DFT results

| Crystal | Functional | Base-10 logarithm of the exposure in Pa·s needed to coat the hole | log₁₀(fraction of the slower surface coated) |
|---|---|---|---|
| BMe2Cl, 150 °C | B3LYP-D3(BJ) saddle energies with OrbMol vibrations in transition-state theory and a hole-coating simulation | 1.50 | -3.75 |